[band alignment in G0W0 (on r2SCAN's bands)] Sc2Ge2O7 (Fd-3m), (211) surface (remark: a learned potential puts a cut that couldn't be used 0.50 J/m² lower): ionisation potential of the most stable crystal face from one-shot GW = 8.83 eV, depth of the G0W0 quasiparticle conduction band edge below the vacuum level = 2.37 eV
[r2SCAN+rVV10] MgCd3S4 (P-43m), (110) surface: EA (semi-local DFT) = 4.31 eV, semilocal ionization energy = 6.48 eV
[r2SCAN meta-GGA] CaMg11Pd (C2/m, no. 12): bulk elastic modulus = 42 GPa
[r2SCAN meta-GGA] (100)-oriented Rb2Ca2(SO4)3 surface (P213, no. 198): surface energy per unit area = 0.56 J m⁻²
[r2SCAN meta-GGA] W3B2 (P4/mbm, no. 127): enthalpy of formation = -0.28 eV atom⁻¹
[r2SCAN meta-GGA] (001)-oriented Ni4PdPt3 surface (P4mm, no. 99): r2SCAN molecular adsorption energy of H2 = -0.20 eV
[HSEsol] CaZn7Sn8As16 (I-4, no. 82): enthalpy of formation = -0.26 eV atom⁻¹
[r2SCAN meta-GGA] (010)-oriented Hg12Cd11CrO24 surface (C2/m, no. 12): workfunction = 3.64 eV
[HSE06 hybrid DFT] Sc3InS6 (R3): calculated band gap = 2.41 eV
[r2SCAN meta-GGA] (10-1)-oriented CaBiTaO5 surface (P21/c, no. 14): surface energy per unit area = 0.82 J m⁻²
[r2SCAN+rVV10] SrY2Se4 (Pnma): volume = 27.5 Å³ per atom
[r2SCAN meta-GGA] HfTiSb (Pnma, no. 62): volume = 20.2 Å³ per atom